First-principles data

According to hybrid DFT (HSE06), Rb4Zn2SnGe in Amm2 has a theoretical E_gap of 0.76 eV. According to hybrid DFT (HSE06), C14H8Cl4K2O5 in C2/c has a theoretical E_gap of 4.65 eV. At the r2SCAN+rVV10 level, C15H17N3O in P-1 shows a theoretical E_gap of 3.37 eV. At the DFT (r2SCAN) level, Sr2PdPt4In3 in P-4m2 shows a theoretical E_gap of 0.00 eV. At the hybrid DFT (HSE06) level, ordered KBr0.5Cl0.5 in R-3m shows a theoretical E_gap of 5.86 eV. At the DFT (r2SCAN) level, La4SnCBi in Cmcm shows a theoretical E_gap of 0.00 eV. According to hybrid DFT (HSE06), C8H4FN3O3 in P-1 has a theoretical E_gap of 3.09 eV. According to r2SCAN+rVV10, YSe2S in Cmcm has a theoretical E_gap of 0.00 eV. According to hybrid DFT (HSE06), V8O15 in P-1 has a theoretical E_gap of 0.79 eV. At the hybrid DFT (HSE06) level, Tl4PuSe4 in C2/m shows a theoretical E_gap of 0.51 eV. According to hybrid DFT (HSE06), RbNi(CN)2Br in I4/mmm has a theoretical E_gap of 3.59 eV. According to r2SCAN+rVV10, Rb2TaOCl5 in I4mm has a theoretical E_gap of 2.96 eV. At the hybrid DFT (HSE06) level, Y2RuGe2 in P4/mbm shows a theoretical E_gap of 0.00 eV. According to r2SCAN+rVV10, BiAuS2 in P2/c has a theoretical E_gap of 0.87 eV. At the hybrid DFT (HSE06) level, BaCaAg2Sb2 in P-3m1 shows a theoretical E_gap of 0.33 eV. At the DFT (r2SCAN) level, KAgCr2O7 in Pnma shows a theoretical E_gap of 1.58 eV. At the hybrid DFT (HSE06) level, Cd2PdPuO6 in C2/m shows a theoretical E_gap of 2.02 eV. According to DFT (r2SCAN), Ba3Cu2Zn in P4/mmm has a theoretical E_gap of 0.00 eV. According to hybrid DFT (HSE06), tetragonal spinel lithium zinc niobate in P4_322 has a theoretical E_gap of 4.59 eV. At the hybrid DFT (HSE06) level, C22H26CdN4O6 in C2 shows a theoretical E_gap of 5.22 eV. According to hybrid DFT (HSE06), AgHg2GaS4 in I-42m has a theoretical E_gap of 1.19 eV. At the hybrid DFT (HSE06) level, NaTlZrCl6 in P-31c shows a theoretical E_gap of 3.74 eV. According to hybrid DFT (HSE06), GaAl2Te3 in C2/m has a theoretical E_gap of 1.99 eV. At the DFT (r2SCAN) level, BaNiSc2S4 in Cmcm shows a theoretical E_gap of 0.14 eV.